gaseous SbH2Br
functional: PBE0-D3(BJ)
Sb-H distance (centre to ligand): 1.712 Å
Sb-Br distance (centre to ligand): 2.512 Å
intrinsic atomic orbital charge on the central Sb: 0.50 e
Bader charge on the central Sb: 1.12 e

gaseous SbH2(nPr)
functional: PBE0-D3(BJ)
Sb-H distance (centre to ligand): 1.713 Å
Sb-C distance (centre to ligand): 2.167 Å
intrinsic atomic orbital charge on the central Sb: 0.40 e
Bader charge on the central Sb: 0.98 e

gaseous SbH2⁺, singlet, cation of: antimony dihydride
functional: ωB97X-D3(BJ)
Sb-H distance (center to ligand): 1.698 Å
H-Sb-H angle: 91 degrees

gaseous SbH2Cl, name: chlorodihydridoantimony
functional: ωB97X-D3(BJ)
Sb-H distance (center to ligand): 1.703 Å
Sb-Cl distance: 2.344 Å
Cl-Sb-H angle: 94 degrees
H-Sb-H angle: 91 degrees